Calculated properties

[DFT (r2SCAN)] lithium lutetium oxide Li₁₀Lu₁₀O₁₉ (space group P2₁/m, monoclinic): net magnetic moment = 0.00 μB/atom
[DFT (r2SCAN)] (010)-oriented Ba31 Ca1 N32 Si1 Ti7 surface (space group P1, triclinic) (remark: may be polar): surface energy = 0.69 J/m2
[hybrid DFT (HSE06)] As2 Sr5 Te2 (space group Cmcm, orthorhombic): calculated band gap = 1.65 eV
[DFT (r2SCAN)] hafnium arsenide Hf₅As₄ (space group I4/m, tetragonal), (110) surface plane: work function = 3.82 eV
[DFT (r2SCAN)] Zr3Ga (space group Pm-3n): volume = 20.8 Å³/atom
[r2SCAN+rVV10] lithium barium tin telluride Li₂BaSnTe₄ (space group I4̄2m, tetragonal): density = 4.88 g/cm³, cohesive energy = 3.43 eV/atom
[r2SCAN+rVV10] yttrium zirconium germanide YZrGe₂ (space group Pbcm, orthorhombic): shear modulus = 66 GPa, Young's modulus = 163 GPa
[r2SCAN+rVV10] Be1 Cu11 In1 Mg2 Sn5 Te20 (space group P1, triclinic): formation energy = -0.26 eV/atom